Simulation summary

formula & case & method & remark & Cu 2p3/2 core-level binding energy relative to E$_{F}$ (calibrated against one experimental peak) [eV] & Cu 2p3/2 binding energy shift relative to the substrate peak [eV] & initial-state part of BE(Cu 2p3/2) − BE(substrate Cu 2p3/2) [eV] & final-state (screening) contribution to the Cu 2p3/2 binding energy shift from the substrate line [eV] \\
\hline
clean Cu(111) & surface Cu atom (bonded to H and 9 Cu, and to N of the adsorbate; 0.2 Å above the adsorbate-free surface's top heavy atom) beside the adsorbed product of the step N2H4 → NHNH2* + H* (N2H4 dissociates at a bond to H), surface coverage 1.14 nm⁻² & r2SCAN ΔSCF on r2SCAN+rVV10 geometries & the product may have lower forms & 932.56 & -0.25 & -0.09 & -0.16 \\